Calculated properties

non-spin-polarized r²SCAN+rVV10//rev-vdW-DF2 in VASP gives the reaction Mo(CH3)Cl* → Mo(CH3)* + Cl* on Mo(321) (remark: the same calculation in rev-vdW-DF2 missed its lab check; these minima needn't be the lowest) a forward barrier from the local minimum just before the transition state of 0.057 eV and a reverse barrier from the local minimum just after the transition state of 0.059 eV.
non-spin-polarized r²SCAN+rVV10//rev-vdW-DF2 predicts that the reaction SiH3SiH2* → SiH3* + SiH2* on C49-TiSi2(021) (remark: the same calculation in rev-vdW-DF2 missed its lab check; these minima needn't be the lowest) has a forward barrier from the local minimum just before the transition state of -0.003 eV and a reverse barrier from the local minimum just after the transition state of 0.421 eV.
non-spin-polarized r²SCAN+rVV10//rev-vdW-DF2 in VASP gives the reaction RhCl(CO)2* + B* → Rh(CO)2* + BCl* on Rh(211) (remark: the same calculation in rev-vdW-DF2 missed its lab check; these minima needn't be the lowest) a forward barrier from the local minimum just before the transition state of 0.341 eV and a reverse barrier from the local minimum just after the transition state of 0.061 eV.